At the PET-OMAD-S (machine-learned potential) level, AgPdZr (110) [I4mm] (9.8 Å film) shows a surface energy of 1.5 J/m². According to r2SCAN, the (100) surface of GaTaO4 [Pna21] (8.4 Å film) has a surface energy of 1.2 J/m². According to r2SCAN, Ca₆O₅F (010) [C2/m] (5.1 Å film) has a surface energy of 1.7 J/m². According to PET-OMat-S (machine-learned potential), Cd₂Th (101̄1) [P6/mmm] (10.6 Å film) has a surface energy of 0.8 J/m². According to r2SCAN+rVV10, InNiNb₄C₂ (112̄0) [P6̄m2] (6.2 Å film) has a surface energy of 2.6 J/m². According to PET-OMat-S (machine-learned potential), NiNbAs (100) [Pnma] (12.5 Å film) has a surface energy of 2.0 J/m². According to LDA, AlGa₄La (110) [Cmcm] (4.3 Å film) (remark: doubtful: it includes the strain energy of another functional's geometry) has a surface energy of 0.9 J/m². At the HSE06 level, the (001) surface of CaMg4Pd2 [P42/mnm] (4.4 Å film) (remark: doubtful: it includes the strain energy of another functional's geometry) shows a surface energy of 0.9 J/m².